First-principles data

[DFT-r2SCAN] Zr3Ni4Bi4 (space group I-42m) (remark: signs depend on the cell's orientation): Pockels tensor component r41 (electronic part) = 2.49 pm/V, Pockels tensor component r63 (electronic part) = 2.43 pm/V
[r2SCAN and r2SCAN+rVV10] WMo3Se2S6 (space group P-6m2, #187) (remark: signs depend on the cell's orientation): Pockels tensor component r22 (electronic part) = 0.03 pm/V